Computed values

AlAuBa2O4 [P4/mmm] | LAK | directionally averaged hole effective mass (harmonic mean) 1.459 m_0
O6Si2Zr [P-31m] | GGA-PBEsol | directionally averaged hole effective mass (harmonic mean) 1.751 m_0 | G_VRH 143.3 GPa | polycrystalline Young's modulus (Hill) 362.6 GPa | elastic stiffness constant C11 484.1 GPa | elastic stiffness constant C12 168.7 GPa
CaGa2O6Ti [R3] | r2SCAN+D3(BJ)-ATM (remark: doubtful) | directionally averaged hole effective mass (harmonic mean) 3.016 m_0
Pd2Rb4SSe3 [Cm] | r2SCAN meta-GGA (remark: doubtful) | directionally averaged hole effective mass (harmonic mean) 1.227 m_0
CsKS [F-43m] | GGA-PBEsol (remark: doubtful) | directionally averaged hole effective mass (harmonic mean) 2.176 m_0
BeMgO4Zn2 [P3m1] | PBEsol+U | directionally averaged hole effective mass (harmonic mean) 1.029 m_0
AlGa2N4Sc [I-4] | TASK | directionally averaged hole effective mass (harmonic mean) 2.611 m_0
NbNiO6V [P1] | GGA-PBEsol (remark: doubtful) | directionally averaged hole effective mass (harmonic mean) 1.587 m_0
ScAuS2 [P3m1] | GGA-PBEsol (remark: doubtful) | directionally averaged hole effective mass (harmonic mean) 0.433 m_0
Be2CdHgS4 [I-4] | r2SCAN meta-GGA | directionally averaged hole effective mass (harmonic mean) 0.549 m_0
Al2N4ScY [C2/m] | GGA-PBEsol | directionally averaged hole effective mass (harmonic mean) 0.468 m_0 | G_VRH 114.1 GPa | polycrystalline Young's modulus (Hill) 287.8 GPa | ν (Hill average) 0.261 | longitudinal wave velocity of the polycrystalline aggregate 8.583 km/s
LuSc3In2N6 [P3m1] | GGA-PBEsol | directionally averaged hole effective mass (harmonic mean) 0.414 m_0
As2Ba3Be3H3P [R3] | SCAN+rVV10 | directionally averaged hole effective mass (harmonic mean) 1.077 m_0 | ΔE_mix vs. P3m1 BaBePH and P3m1 BaBeAsH -0.226 meV/atom
CsLiTe [P-6m2] | PBEsol+D3 | directionally averaged hole effective mass (harmonic mean) 0.813 m_0
LiGaSe2 (lithium gallium selenide) [P-4m2] | HISS (remark: doubtful) | directionally averaged hole effective mass (harmonic mean) 0.513 m_0
Br2ILa [Cmc21] | vdW-DF3-opt2 | directionally averaged hole effective mass (harmonic mean) 0.731 m_0 | maximum zone-centre phonon frequency ω_max of the modelled cell 164.4 cm⁻¹ | ΔE_mix vs. Cmcm LaI3 and Cmcm LaBr3 9.456 meV/atom
Pb4S3Se [Pmmn] | DFT-LDA | directionally averaged hole effective mass (harmonic mean) 0.429 m_0
Ca4ClSbTe2 [I4/mmm] | mBEEF | directionally averaged hole effective mass (harmonic mean) 0.709 m_0
AcAlO4Sr [I4mm] | r2SCAN+D4 (remark: doubtful) | directionally averaged hole effective mass (harmonic mean) 1.933 m_0
LaH2I [R-3m] | r2SCAN meta-GGA | directionally averaged hole effective mass (harmonic mean) 1.432 m_0
Rb2ScSe4Y [P2/m] | DFT-LDA | directionally averaged hole effective mass (harmonic mean) 0.391 m_0
InNaS2 [C2] | TASK | directionally averaged hole effective mass (harmonic mean) 1.042 m_0
Mg2Si2Bi3Sb [C2] | r2SCAN meta-GGA | directionally averaged hole effective mass (harmonic mean) 0.061 m_0 | G_VRH 18.70 GPa | polycrystalline Young's modulus (Hill) 48.78 GPa | ν (Hill average) 0.304 | longitudinal wave velocity of the polycrystalline aggregate 3.485 km/s
InAsO4 (indium arsenate) [Cmmm] | BLYP (remark: doubtful: the gap is so narrow that the bands may be inverted) | directionally averaged hole effective mass (harmonic mean) 1.543 m_0